Computed values

formula & space group & system & theory & remark & result & lab value \\
\hline
tetragonal ordered GeMg1.5Zn0.5O3 & P4mm & - & r2SCAN+rVV10 & - & density 3.738 g cm⁻³; mean nearest-neighbor separation 1.987 Å; lattice parameter along the a axis 3.840 Å; c-axis lattice parameter 11.43 Å; average distance from the Mg site to its 4 nearest neighbors 1.965 Å & - \\
monoclinic NbWMoTe6 & Cm & - & r2SCAN+rVV10 & - & density 8.109 g cm⁻³; mean nearest-neighbor separation 2.732 Å; lattice parameter along the a axis 13.90 Å; lattice parameter b 3.613 Å; c-axis lattice parameter 10.83 Å; lattice angle β of the conventional cell 121.0 deg & - \\
tetragonal Ni4Ag5 & I4/mmm & - & r2SCAN & - & density 9.939 g cm⁻³; mean nearest-neighbor separation 2.520 Å; lattice parameter along the a axis 8.201 Å; c-axis lattice parameter 3.846 Å; average distance from the Ag site to its 12 nearest neighbors 2.778 Å & - \\
tetragonal AlAu5P & P4/mmm & - & PBEsol & - & density 14.44 g cm⁻³; mean nearest-neighbor separation 2.669 Å; lattice parameter along the a axis 4.125 Å; c-axis lattice parameter 7.049 Å; average distance from the Al site to its 12 nearest neighbors 2.856 Å & - \\
tetragonal Hf5ScRh4 & P4/mmm & - & r2SCAN & - & density 12.32 g cm⁻³; mean nearest-neighbor separation 2.833 Å; lattice parameter along the a axis 3.297 Å; c-axis lattice parameter 16.73 Å; average distance from the Sc site to its 14 nearest neighbors 3.251 Å & - \\
Ba3CaS4 & Pmma & - & HSE06 & - & density 3.923 g cm⁻³; mean nearest-neighbor separation 3.023 Å; lattice parameter along the a axis 6.278 Å; lattice parameter b 6.273 Å; c-axis lattice parameter 12.47 Å & - \\
Mn2CoSi & I4/mmm & - & PBEsol & doubtful & density 7.592 g cm⁻³; mean nearest-neighbor separation 2.389 Å; lattice parameter along the a axis 3.922 Å; c-axis lattice parameter 11.20 Å; average distance from the Co site to its 8 nearest neighbors 2.402 Å & - \\
Pd6Cu2B & Fm-3m & +2% biaxial strain in the (001) plane & r2SCAN & - & density 10.24 g cm⁻³; mean nearest-neighbor separation 2.202 Å; minimum distance from Cu to its nearest neighbors 2.791 Å; distance from copper to the furthest atom in its first coordination sphere 2.861 Å; strain along the (001) plane normal -2.969 % & - \\
monoclinic ReSnTeS2Se & Cm & - & r2SCAN+rVV10 & - & density 6.732 g cm⁻³; mean nearest-neighbor separation 2.478 Å; lattice parameter along the a axis 11.98 Å; lattice parameter b 7.035 Å; c-axis lattice parameter 8.940 Å; lattice angle β of the conventional cell 131.1 deg & - \\
A15 V3Au & - & +1% [110] uniaxial strain & r2SCAN & - & density 10.19 g cm⁻³; mean nearest-neighbor separation 2.493 Å; minimum distance from V to its nearest neighbors 2.419 Å; distance from vanadium to the furthest atom in its first coordination sphere 2.996 Å; strain averaged over the two transverse directions -0.353 % & - \\
monoclinic BaSr2Ca3O6 & C2 & - & HSE06 & - & density 3.811 g cm⁻³; mean nearest-neighbor separation 2.294 Å; lattice parameter along the a axis 10.74 Å; lattice parameter b 5.984 Å; c-axis lattice parameter 7.171 Å; lattice angle β of the conventional cell 90.32 deg & - \\
tetragonal CBr4 (carbon tetrabromide) & I-42m & - & HSE06+D3 & - & density 3.288 g cm⁻³; mean nearest-neighbor separation 1.931 Å; lattice parameter along the a axis 6.002 Å; c-axis lattice parameter 9.299 Å; average Br-site bond length (first coordination sphere) 1.931 Å & CBr4 (C2/c): density = 3.42 g/cm³ \\
trigonal Al4W5 & P-3m1 & - & r2SCAN & - & density 12.36 g cm⁻³; mean nearest-neighbor separation 2.611 Å; lattice parameter along the a axis 4.460 Å; c-axis lattice parameter 8.007 Å; average distance from the Al site to its 14 nearest neighbors 2.891 Å & - \\
rhombohedral Y3Si & R-3m & - & r2SCAN & - & density 4.021 g cm⁻³; mean nearest-neighbor separation 3.075 Å; lattice parameter along the a axis 3.781 Å; c-axis lattice parameter 29.50 Å; average distance from the Si site to its 6 nearest neighbors 2.840 Å & - \\
VPt2SSe5 & P3m1 & - & rVV10 & - & density 7.526 g cm⁻³; mean nearest-neighbor separation 2.537 Å; lattice parameter along the a axis 3.709 Å; c-axis lattice parameter 16.08 Å; average distance from the V site to its 6 nearest neighbors 2.577 Å & - \\
hexagonal La3RhAl3Sn2 & P-62m & - & r2SCAN & - & density 6.245 g cm⁻³; mean nearest-neighbor separation 2.897 Å; lattice parameter along the a axis 7.526 Å; c-axis lattice parameter 4.542 Å; average distance from the Al site to its 6 nearest neighbors 2.869 Å & - \\